Simulation summary

Crystal  Symmetry  Case  Method  Atomic volume [Å^3/atom]
MoCo5  Cmmm  -  GGA-PBEsol  10.9
Ge3Si4C3  Cm  at 16 GPa  HSE  12.6